{"compound": "Si(111), with one H on each top Si atom", "system": "etch step (*Si)SiI3 + I(g) → *Si• + SiI4(g) (I• breaking the last Si-Si back bond; once the site has reacted with 2 HI), 1.15 nm² cell", "method": "r2SCAN+rVV10", "remark": "not checked against measurements; other bonds change too; the path was followed in a higher electronic state", "desorption energy (E_des) of the gas-phase product [eV]": 0.43}
{"compound": "a single Au adatom at an A step (with a square microfacet) of Zn(0001)", "method": "transition-state theory on PBEsol with r2SCAN+rVV10's prefactor", "remark": "the same calculation in r2SCAN+rVV10 missed its lab check on barriers; only a scale, as the barrier is under 3 kT", "rate constant k(25 °C) per path for terrace hops [s⁻¹]": 8.4e+10, "rate constant k(100 °C) per path for terrace hops [s⁻¹]": 1.5e+11, "rate constant k(250 °C) per path for terrace hops [s⁻¹]": 2.7e+11, "rate constant k(400 °C) per path for terrace hops [s⁻¹]": 3.8e+11}
{"compound": "GaS", "space_group": "P6_3/mmc", "system": "β-GaS-type structure, in tension along [0001], other stresses relaxed", "method": "r2SCAN+rVV10", "ε_trans (⊥ load, ⊥ [2-1-10]) at ε_axial = +1% [%]": -0.1, "ε_trans (⊥ load, ⊥ [2-1-10]) at ε_axial = +1.75% [%]": -0.1, "ε_trans (⊥ load, ⊥ [2-1-10]) at ε_axial = +2.5% [%]": -0.1, "ε_trans (⊥ load, ⊥ [2-1-10]) at ε_axial = +3.8% [%]": -0.2}
{"compound": "alpha-Ga2O3", "system": "vanadium dopant on a Ga site", "method": "HSE06", "remark": "less sure for a partly filled d or f shell; the host's gap may be too narrow; this method missed its lab check", "transition level ε(+/2+) measured from the VBM [eV]": 1.81, "transition level ε(+/2+) measured down from the CBM [eV]": 2.83, "transition level ε(0/+) measured from the VBM [eV]": 2.64, "transition level ε(0/+) measured down from the CBM [eV]": 2.00}
{"compound": "amorphous indium zinc oxide with an atomic In:Zn ratio of 1:5", "system": "Zn atom (neighbours O at 1.91, 1.93 and 2.02 Å; H at 1.71 Å; nearest metal Zn at 2.72 Å; 1.71 Å from the defect) at interstitial H (charge -1; as H on metal; nearest metals Zn at 1.7 Å, In at 1.9 Å, Zn at 2.7 Å, Zn at 2.8 Å and Zn at 3.0 Å)", "method": "HSE06 ΔSCF on r2SCAN geometries", "remark": "not checked against measurements; a learned potential made the glass; usually not the lowest form at this charge; includes a lasting rearrangement of the glass; without the cell's charged background, about 0.2 eV higher per unit of positive charge", "XPS chemical shift ΔE_b of the Zn 2p level relative to its mean in the defect-free film [eV]": 0.12}
{"compound": "InGaZnO4 (amorphous, surface OH: 6.9 nm⁻²)", "system": "band of the bend of NH bonded to C and Si (mixed with the antisymmetric deformation of CH3 bonded to C; the higher in wavenumber of 2 such; one mode per cell) at the reacting site before the step O-SiH2(NHtBu)* + H2O → O-SiH2(OH)* + tBuNH2 (earlier: SiH2(NHtBu)2 binds at O-H and loses NHtBu as tBuNH2), 1.2 nm² cell", "method": "PBEsol", "remark": "not checked against measurements; one small patch, and a learned potential made the glass; rough, from few k-points", "in-plane IR intensity per cell (x + y) [km/mol]": 6.7}
{"compound": "MoCl4 adsorbate on the silicon-terminated (110) face of Mo3Si already covered by 8.9 additional silicon atoms per square nanometer", "system": "1.35 nm² cell", "method": "optB88-vdW//rev-vdW-DF2", "remark": "the same calculation in rev-vdW-DF2 missed its lab check on clean surfaces; it may split as it lands", "shift in adsorption energy vs. the clean surface (positive if weaker) [eV]": 1.08}
{"compound": "HfO2-on-silicon system with (001) substrate orientation", "system": "Hf atom (bonded to 5 O at 1.99 to 2.29 Å and 1 Si at 3.15 Å; 3.2 Å from the defect's centre; 2.3 Å into the amorphous HfO2 from the interface) at a Si dangling bond (backed by three Si) (charge -1; 0.3 Å into the Si from the interface) in a stack", "method": "HSE06", "remark": "one small model of the interface", "hafnium partial atomic charge (IAO scheme, ground state) [e]": 1.52}
{"compound": "β-Si3N4(10-10) with 4.5 NH2 and 4.5 NH per nm²", "system": "band of the N-H stretch of hydrogen-bonded NH2 bonded to Hf and Si (one mode per cell) at the reacting site after the step N-H* + Hf(NMe2)4 → N-Hf(NMe2)3* + HNMe2, 1.3 nm² cell", "method": "PBEsol", "remark": "not checked against measurements; the product may have lower forms", "surface-normal component of the infrared intensity per cell [km/mol]": 2.9}
{"compound": "Ir on Ti's site in amorphous Ti42C17N41", "system": "mean over sites", "method": "RPBE on r2SCAN geometries", "remark": "not checked against measurements; a learned potential made the glass; only 2 sites gave a value; sites were chosen for an easy hop of the host's atom", "E_b(solute–V_Ti), neighbouring pair, positive for attraction [eV]": -0.66, "E_a(vacancy hop) − E_a(Ti self-hop), from barrier difference minus vacancy binding [eV]": -0.04}
{"compound": "amorphous InGaZnO_x (In/Ga/Zn molar ratio 1/3/6)", "system": "O atom (bonded to 1 In, 1 Ga and 2 Zn; 3.70 Å from the defect) at an O vacancy (charge 0; the missing O was bonded to 1 Ga and 3 Zn; nearest metals Zn at 1.7 Å, Zn at 1.7 Å, Zn at 1.9 Å, Ga at 2.1 Å and Ga at 3.3 Å)", "method": "r2SCAN", "remark": "not checked against measurements; a learned potential made the glass; with the core hole its sign may differ", "initial-state contribution to the O 1s binding energy shift from the average over O atoms in the defect-free film [eV]": 0.29, "ΔE_B(O 1s, initial state) with respect to the same site in the defect-free cell [eV]": 0.15}
{"compound": "m-HfO2(010) between two Mo(110) contacts (5.6 extra O/nm²)", "system": "Mo atom (bonded to 1 N at 1.90 Å and 10 Mo at 2.59 to 3.36 Å; bonded to the added N; in the electrode's outer plane) at N on O's site (1.7 Å into the monoclinic HfO2(010) from the electrode's outer plane) in a stack", "method": "LAK ΔSCF on r2SCAN geometries", "remark": "atoms' shifts narrowly missed their lab check; one small model of the interface", "Mo 3d5/2 CEBE (zero at E_F, scale calibrated to one measured line) [eV]": 228.19, "Mo 3d BE shift vs. the mean BE inside the defect-free electrode [eV]": 0.00}
{"compound": "antipolar orthorhombic (Pbca) HfO2 with La on 6.25% of the cation sites and compensating vacancies on 1.56% of the O sites", "system": "clamped to the polar phase's (001) plane at 0% biaxial strain, in its own lowest orientation, one quasi-random Hf30La2O63 cell", "method": "r2SCAN", "remark": "not checked against measurements", "energy relative to the polar o-phase (Pca2_1) film [meV per formula unit]": -6.2}
{"compound": "4H-SiC", "system": "C-C pair (C_{Si}–C_{Si}), 4H polytype, charge +1, spin 1/2, on the quasi-cubic site of Si and the quasi-cubic site of Si, about C1 symmetry, nucleus: C with 4 C at 1.56 to 1.67 Å, part of the defect, 1.56 Å from the atom with the most spin", "method": "PBEsol on HSE06 geometries", "isotropic ¹³C hyperfine coupling constant [MHz]": -17.7, "anisotropic ¹³C HFC A_aniso (A∥ = A_iso + 2A_aniso) [MHz]": 0.87, "spin density integrated over the atom's Voronoi cell [electrons]": 0.001}
{"compound": "wurtzite ZnO", "space_group": "P6_3mc", "system": "Au dopant on a Zn site (Au_{Zn}), net spin 0 μB at charge +1 and 1 μB at charge 0", "method": "HISS", "ΔQ (+1/0) [amu^½ Å]": 6.96, "ΔR_max between charge states +1 and 0 [Å]": 0.91}
{"compound": "monoclinic ZrO2", "space_group": "P21/c", "system": "Ti on Zr's site next to interstitial O, in its lowest form at each charge", "method": "DD-r2SCAN", "remark": "not checked against measurements", "lowest principal value of the force dipole tensor at defect charge q = 0 (positive when it dilates the crystal) [eV]": -10.8, "P_2 (q = 0), elastic dipole tensor eigenvalue with P_1 ≤ P_2 ≤ P_3 (positive for expansion) [eV]": 2.8, "elastic dipole tensor, max. principal value (q = 0, > 0 for expansion) [eV]": 7.9}